We ran MACE-MPA-0+D3(BJ) (machine-learned potential) on In3GaAlN5 (No. 160) and found that its elastic tensor component C44 is 43.29 GPa, its isotropic Poisson ratio (VRH) is 0.319, its empirical Vickers hardness estimate is 7.917 GPa, its longitudinal wave speed c_L in a polycrystal is 5.639 km s⁻¹, its transverse wave speed c_T in a polycrystalline solid is 2.908 km s⁻¹ and its Debye temperature derived from elastic moduli is 405.2 K.